Calculated properties

Crystal	System	Theory	Remark	Segregation energy to the free surface, referenced to a substitutional solute in bulk Au, most favourable site on either fracture surface (negative favours segregation) [eV]
lead at the Σ7 (321)[1̄11] symmetric tilt grain boundary in fcc gold	solute concentration at the boundary of 1 atom/0.95 nm²	r²SCAN	not checked against measurements	-1.62